Calculated properties

HfRuGe in Cc, no. 9, Sn_Ge defect (next to 3 Hf and 6 Ru), 1 in 12; BEEF-vdW (remark: doubtful: it includes the strain energy of another functional's geometry); substitutional energy 1.13 eV
Zn2SiO4-V in Imma, Mg substituting for Zn (site 3 of 3), 1 in 8; r2SCAN-L (remark: doubtful: it includes the strain energy of another functional's geometry); substitutional energy -3.04 eV